Calculated properties

According to RPBE, B incorporated interstitially at a (111) twin boundary (TB) in MnP-type NiSi (solute coverage 0.88 atoms/nm²) (remark: not checked against measurements) has a segregation energy at the most favourable site relative to the corresponding bulk NiSi site, negative if bound of -1.56 eV.